F6PdRb2Zn (space group #87) by r²SCAN+rVV10 -> Fröhlich electron–LO-phonon coupling constant α for the conduction band 8.19, Fröhlich coupling constant for holes 6.82, ε_static (polaron model input) 6.6, average LO phonon energy 36 meV